## Cs2GaSbBr6 [Fm-3m]
HSE results
calculated least direct gap: 0.50 eV

## PmPaO4 [I41/amd, no. 141]
r²SCAN results
density: 9.05 g/cm³
energy above competing phases: 16 meV/atom

## cesium iodate [R3m, no. 160]
r²SCAN results
magnetic moment: 0.00 μB per atom

## BaSb [Immm, no. 71]
r2SCAN+rVV10 results
formation energy: -1.14 eV per atom

## Li2TlLaO4 [I-42m]
a search for the first decomposition (r2SCAN), in part estimated by learned potentials results
remark: the crystal is unstable
energy to give off O2: 0.65 eV per molecule

## BaCoMnOS2 [P21/m, no. 11]
HSE results
formation energy: -1.73 eV per atom

## FeN3O3Cl [P63mc, no. 186]
r2SCAN+rVV10 results
density: 2.37 g/cm³
energy above competing phases: 342 meV/atom
cohesive energy: 3.96 eV/atom

## RbBeVS4 [I-4]
r2SCAN+rVV10 results
calculated least direct gap: 1.48 eV

## MgInPTe [R3m, no. 160]
HSEsol results
calculated band gap: 1.27 eV

## vacancy-ordered double perovskite cesium hexabromotungstate(IV) [Fm-3m, no. 225]
GGA-PBE results
magnetic moment: 0.22 μB per atom

## KSbS2 [Cc]
HSE06+D3 results
magnetic moment: 0.00 μB per atom

## MgIrGa [I4mm, no. 107]
r²SCAN results
formation energy: -0.45 eV per atom

## MnPbAs [P4/nmm, no. 129]
r²SCAN results
formation energy: -0.19 eV per atom

## HfGa3 [I4/mmm]
GGA-PBE results
density: 9.32 g/cm³
energy above competing phases: -27 meV/atom
cohesive energy: 3.95 eV/atom
states at Fermi level: 0.27 per eV per atom

## Ni22ZnB6 [Fm-3m, no. 225]
GGA-PBEsol results
magnetic moment: 0.00 μB per atom

## L21 ScCu2In
GGA-PBE results
formation energy: -0.32 eV per atom

## titanium oxyfluoride [P3121, no. 152]
r2SCAN+rVV10 results
formation energy: -3.59 eV per atom

## magnesium indium telluride [I-4, no. 82]
r²SCAN results
electronic permittivity by r2SCAN: 7.54

## Y5Zr3Ni16As12 [P-62m, no. 189]
PBEsol+DMFT at 600 K with a fixed double counting results
magnetic ions' share of the states at the poorer edge of the gap by DMFT, taken as 0 if there is no gap or a wide band sets it: 0.0 %

## NaMnSbO3 [P-1, no. 2], double counting: following, kelvin: 600
PBEsol+DMFT at 600 K results
magnetic ions' share of the states at the poorer edge of the gap by DMFT, taken as 0 if there is no gap or a wide band sets it: 0.0 %
mean lasting moment of the Mn atoms by DMFT: 4.8 μB

## KMnO2 [Cmc21]
r2SCAN+U+rVV10 results
calculated least direct gap: 2.42 eV

## Na2CdO2 [Cc, no. 9]
r2SCAN+U results
calculated band gap: 1.10 eV

## alpha-MoCl3 [C2/m]
HSE06+D3 results
formation energy: -1.14 eV per atom
measured: formation enthalpy -403.3 kJ/mol, or -1.045 eV/atom (α, 298.15 K)

## RbTi3PbBi4 [P6/mmm, no. 191]
r²SCAN results
magnetic moment: 0.21 μB per atom

## strontium perchlorate [C2/c, no. 15]
r2SCAN+rVV10 results
formation energy: -0.78 eV per atom
measured: Sr(ClO4)2 (phase not stated): formation enthalpy -762.69 kJ/mol, or -0.71861 eV/atom (298 K)

## K2PdAs2 [Cmcm, no. 63]
GGA-PBE results
density: 3.80 g/cm³
cohesive energy: 2.80 eV/atom

## Li10MoSi3O14 [P1, no. 1]
a learned potential, on a structure that the potential relaxed and DFT didn't results
volume by a learned potential, on a structure that it relaxed and DFT didn't: 10.08 Å³ per atom
formation energy by a learned potential, on a structure that it relaxed and DFT didn't: -2.653 eV per atom
energy above rivals by a learned potential, on a structure that it relaxed and DFT didn't: 15 meV per atom

## Ce2U5O13 [R-3m, no. 166]
r2SCAN+U results
volume: 14.2 Å³ per atom

## Li2MnBr4 [I41/amd, no. 141]
r2SCAN+U+rVV10 results
volume: 23.3 Å³ per atom

## SrBe2P2 [P-3m1]
r²SCAN results
magnetic moment: 0.00 μB per atom

## Na2CoP2O7 [P-1]
r²SCAN results
calculated band gap: 1.85 eV

## Cu2MnVS4 [P-42m, no. 111]
r2SCANh results
band gap by r2SCANh: 1.27 eV
excess of the least direct gap over the band gap by r2SCANh: 0.23 eV